the aqueous cleavage of the Si-Si bond of SiH(OSiH3)(SiH3)-SiH3 (a cluster model of silicon's native oxide) by acid hydrolysis with H3O⁺, 3 further explicit waters, etchant at 1 mol/L, an alternative to the lowest path found, associative path by ωB97M-V/SMD//B3LYP-D4 (remark: this method missed its lab check; probably too high, as the hydronium must stay beside the bond) → Gibbs energy barrier at 25 °C (largest rise from the reactants or any minimum reached first) 171.3 kJ/mol